DFT results

Within HSE06, CoNi3Fe2 (space group P2/m, monoclinic) (remark: doubtful: the cell isn't fully relaxed) is found to have a net spin moment of 1.8 μB/atom. Sc5FeS6 (space group P-31m, trigonal) was studied in PBEsol (remark: not the ground state), where its net spin moment equals 0.2 μB/atom. FeRhCu4 (space group Amm2) was studied in HISS, where its net spin moment equals 0.6 μB/atom. Cd2MnI6 (space group P-31m) (on the lattice of Ca2MnI6) was studied in HSE06, where its net spin moment equals 0.6 μB/atom. Within PBEsol+U, Mg2ZnCu2O5 (space group Imm2, orthorhombic) is found to have a net spin moment of 0.2 μB/atom. Within HSEsol, BaIrSnO6 (space group P312, trigonal) (remark: not the ground state) is found to have a net spin moment of 0.3 μB/atom. TaZrCrRu (space group P4mm, tetragonal) was studied in HSE06, where its net spin moment equals 0.2 μB/atom. Within r2SCAN+D3(BJ), MoWAu10 (space group C2/m, monoclinic) is found to have a net spin moment of 0.1 μB/atom. Cu2SiO4 (space group I-42d, tetragonal) (+0.8% biaxial strain in the (001) plane) was studied in HSE03, where its net spin moment equals 0.3 μB/atom. Within HSE03, AgNi2AlO4 (space group I-42m, tetragonal) is found to have a net spin moment of 0.5 μB/atom. PrIrPt (space group Imma, orthorhombic) (-3% uniaxial strain along [100]) was studied in LDA, where its net spin moment equals 0.7 μB/atom. Within PBEsol, Ni7Ag (space group Fm-3m, cubic) is found to have a net spin moment of 0.5 μB/atom. CaIrPtO6 (space group P312) was studied in SCAN+rVV10, where its net spin moment equals 0.3 μB/atom. L12-ordered Ni3Co was studied in HSE12, where its net spin moment equals 1.1 μB/atom. As measured, Co0.25Ni0.75 (alloy, fcc, Fm-3m) has a saturation moment per atom of 0.876 μB (298 K). Within optPBE-vdW, Co2NiIn2 (space group R3m, rhombohedral) (on the lattice of Co2NiAl2) is found to have a net spin moment of 0.4 μB/atom. Within MS2, CsCl-type MnRh is found to have a net spin moment of 2.0 μB/atom. Within HSE06, VAg (space group P4/nmm) (on the lattice of TiAg) is found to have a net spin moment of 0.6 μB/atom. Within HSEsol, CoPd5 (space group P-62m, hexagonal) is found to have a net spin moment of 0.7 μB/atom. Within PBEsol, BaCrF6 (space group R-3m, rhombohedral) (+1% biaxial strain in the (0001) plane, other dimensions held) is found to have a net spin moment of 0.2 μB/atom. Within HSE06, Fe3Ge (space group Pm-3m, cubic) (-3% uniaxial strain along [111], other dimensions held) is found to have a net spin moment of 2.1 μB/atom. Measurements on unstrained Fe3Ge (cubic L1_2 (ε1), Pm-3m) find a saturation moment per atom of 1.65 μB (0 K). TiMnSn2O8 (space group Immm, orthorhombic) was studied in r²SCAN, where its net spin moment equals 0.2 μB/atom. TiPd5Si4 (space group P4/mmm, tetragonal) was studied in BEEF-vdW, where its net spin moment equals 0.1 μB/atom. Within rev-vdW-DF2, La2Cr4Si3GeC2 (space group I4mm, tetragonal) is found to have a net spin moment of 0.3 μB/atom. Within PBEsol, K2NiF4-type Sr2CrO4 is found to have a net spin moment of 0.3 μB/atom.